Computed values

At the RPBE//rev-vdW-DF2 level, the dissociation of adsorbed CH3CH into adsorbed CH2CH and H on Ru(10-11) (remark: not checked against measurements) shows an energy of reaction with all species adsorbed separately of -0.05 eV.